* InMn4Nb (F-43m, #216): DFT (r2SCAN) a 7.408 Å